First-principles data

We ran DD-PBE0 on HSE06 geometries on Tc on Al's site in wurtzite AlN (P63mc) (charge -2, spin 2, about Cs symmetry, nucleus: N with 3 Al at 1.81 to 1.82 Å and 1 Tc at 2.28 Å, 2.28 Å from the atom with the most spin, mean of 2 alike) and found that its ¹⁴N isotropic hyperfine coupling constant is 3.41 MHz, its ¹⁴N anisotropic hyperfine constant b (A∥ = a + 2b) is -0.40 MHz, its quadrupolar coupling constant CQ for nitrogen-14 is -0.49 MHz and its Voronoi atomic spin population ρ is 0.102 electrons. We ran DD-PBE0 on HSE06 geometries on a B–Li defect pair (B_Ga–Li_Ga) in wurtzite gallium(III) nitride (charge -1, spin 1/2, about C1 symmetry, nucleus: N with 1 B at 1.61 Å and 2 Ga at 2.01 to 2.02 Å, with the most spin) and found that its ¹⁴N isotropic hyperfine coupling constant is 29.8 MHz, its ¹⁴N anisotropic hyperfine constant b (A∥ = a + 2b) is 37.0 MHz, its quadrupolar coupling constant CQ for nitrogen-14 is 3.77 MHz and its Voronoi atomic spin population ρ is 0.785 electrons.